Calculated properties

## ordered Al$_{0.5}$Ga$_{0.5}$P (space group P3m1, No. 156)
MACE-MPA-0 (machine-learned potential) results
mean atomic volume: 21 Å^3/atom